DFT results

a Si vacancy near the interface of SiO2 on Si(110) (8.6 Å into the Si from interface 1, at a site bonded to 4 Si) was studied in TASK (remark: one site in one model; one charge is only metastable; the same calculation in HSE06 missed its lab check), where its transition level above valence band of Si (+2/+1) equals -0.43 eV and its transition level above valence band of Si (+1/0) equals -0.14 eV. Within HSE, V_Ge near the fully strained Si₀.₇₅Ge₀.₂₅/Si(001) heterointerface (4.9 Å into Si₀.₇₅Ge₀.₂₅ from interface 1, local environment 1 Ge + 3 Si) (remark: one site in one model; one charge is only metastable; this method missed its lab check) is found to have a transition level above valence band of Si (+1/0) of 0.10 eV and a transition level below conduction band of Si (+1/0) of 1.02 eV. near-interface H interstitial in Al₂O₃/Si(001) (0.2 Å into the Si from interface 2, the lower (001) face of Si against Al2O3, bonded to 1 O at charge +1, bonded to 1 Si at charge -1) was studied in HSE (remark: one site in one model; a metastable level; this method missed its lab check), where its transition level above valence band of Si (+1/0) equals 0.94 eV, its transition level below conduction band of Si (+1/0) equals 0.18 eV, its transition level above valence band of amorphous Al2O3 (+1/0) equals 4.37 eV, its transition level below conduction band of amorphous Al2O3 (+1/0) equals 1.07 eV, its transition level above valence band of Si (0/-1) equals 0.38 eV and its transition level below conduction band of Si (0/-1) equals 0.74 eV. a Si_3≡Si• defect near the interface of the Al₂O₃/SiO₂/Si(001) stack (d = 0.5 Å into Si, interface 1: upper Si(001)/SiO₂) was studied in HSE (remark: one site in one model; one charge is only metastable; this method failed its lab check), where its transition level above valence band of Si (+1/0) equals -0.16 eV, its transition level below conduction band of Si (+1/0) equals 1.29 eV, its transition level above valence band of amorphous SiO2 (+1/0) equals 3.65 eV, its transition level below conduction band of amorphous SiO2 (+1/0) equals 3.82 eV, its transition level above valence band of amorphous Al2O3 (+1/0) equals 3.25 eV and its transition level below conduction band of amorphous Al2O3 (+1/0) equals 2.18 eV. Within r²SCAN, H_i near the interfaces of HfO₂ with a SiO₂ interlayer on Si(110) (2.7 Å into the amorphous SiO2 from interface 3, the second interface of SiO2 with HfO2, bonded to 1 O at charge +1, bonded to 2 Hf at charge -1) (remark: one site in one model; its depth differs with its charge; the same calculation in HSE06 missed its lab check) is found to have a transition level above valence band of Si (+1/-1) of 0.61 eV. Within HSE, near-interface H interstitial in Si₄O₅N₂/Si(001) (2.5 Å into the Si from interface 2, bonded to 2 Si at charge +1, bonded to 1 Si at charge -1) (remark: one site in one model; a metastable level; its depth differs with its charge; this method missed its lab check) is found to have a transition level above valence band of Si (+1/0) of 0.81 eV, a transition level below conduction band of Si (+1/0) of 0.32 eV, a transition level above valence band of amorphous Si4O5N2 (+1/0) of 3.01 eV, a transition level below conduction band of amorphous Si4O5N2 (+1/0) of 2.99 eV, a transition level above valence band of Si (0/-1) of 0.64 eV and a transition level below conduction band of Si (0/-1) of 0.49 eV. H_i near the interfaces of Hf₀.₅Zr₀.₅O₂ with a SiO₂ interlayer on Si(001) (upper (001) Si/SiO₂ face, interface 1, 6.5 Å into Si, bonded to 2 Si (charge +1) or 1 Si (charge -1)) was studied in TASK (remark: one site in one model; its depth differs with its charge; the same calculation in HSE06 missed its lab check), where its transition level above valence band of Si (+1/-1) equals 0.66 eV. near-interface H interstitial in HfO₂/Si(001) (upper (001) Si/HfO₂ face, interface 1, 3.7 Å into Si, bonded to 2 Si (charge +1) or 1 Si (charge -1)) was studied in r²SCAN (remark: one site in one model; a metastable level in HSE06; its depth differs with its charge; the same calculation in HSE06 missed its lab check), where its transition level above valence band of Si (0/-1) equals 0.67 eV. V_N near the Si₃N₄/Si(111) interface (site in the amorphous Si₃N₄ film, 3.6 Å off interface 2, CN = 3 (Si)) was studied in TASK (remark: one site in one model; one charge is only metastable; the glass itself may hold the carrier; includes a wider rearrangement of the stack; its rebonding leaves an atom further out short of a bond; not converged with the cell's size; the same calculation in HSE06 missed its lab check), where its transition level above valence band of Si (+3/+1) equals -0.59 eV and its transition level above valence band of Si (+1/-1) equals 1.04 eV. near-interface Si dangling bond (back bonds: 2 Si, 1 O) in a ZrO₂/SiO₂/Si(001) stack (in the silicon layer, 0.5 Å away from interface 4 with SiO₂, bottom (001) face) was studied in TASK (remark: one site in one model; one charge is only metastable; the same calculation in HSE06 failed its lab check), where its transition level above valence band of Si (+1/0) equals -0.17 eV.